{"formula": "copper telluride (Cu₇Te)", "sg": "Fm3̄m", "case": "cell parameters taken from Pd₇Te", "xc": "HSE06", "density of states within about 0.2 eV of the Fermi level [states/eV per atom]": 0.333}
{"formula": "Mn2Mo", "sg": "I4/mmm", "xc": "PBEsol", "density of states within about 0.2 eV of the Fermi level [states/eV per atom]": 1.848, "mean Fermi velocity [10⁵ m/s]": 2.166, "spin polarisation near the Fermi level [%]": 67.28, "largest spin moment on one atom [μB]": 1.301}
{"formula": "BiGa₄PSb₂", "sg": "Pmm2", "xc": "revTPSS", "density of states within about 0.2 eV of the Fermi level [states/eV per atom]": 0.033}
{"formula": "AgCu₅ intermetallic", "sg": "P4/mmm", "xc": "LDA", "density of states within about 0.2 eV of the Fermi level [states/eV per atom]": 0.302}
{"formula": "Ir₃CuAl₄ intermetallic", "sg": "P4/mmm", "xc": "PBEsol", "density of states within about 0.2 eV of the Fermi level [states/eV per atom]": 0.220, "shear modulus (Hill average) [GPa]": 108.7, "Young's modulus (Hill average) [GPa]": 278.3, "elastic constant C11 [GPa]": 350.9, "elastic constant C12 [GPa]": 140.9, "elastic constant C13 [GPa]": 159.7}
{"formula": "barium copper sulfide (Ba₂Cu₃S₅)", "sg": "Cmmm", "case": "+1% biaxial strain parallel to (001)", "xc": "optB86b-vdW", "density of states within about 0.2 eV of the Fermi level [states/eV per atom]": 0.343}
{"formula": "tantalum niobium hafnium nitride (Ta₂NbHfN₄)", "sg": "Pmm2", "xc": "TM", "density of states within about 0.2 eV of the Fermi level [states/eV per atom]": 0.424}
{"formula": "barium gold boride (BaAu₂B₂)", "sg": "I4/mmm", "case": "cell parameters taken from BaRh₂B₂", "xc": "vdW-DF-cx", "density of states within about 0.2 eV of the Fermi level [states/eV per atom]": 0.401}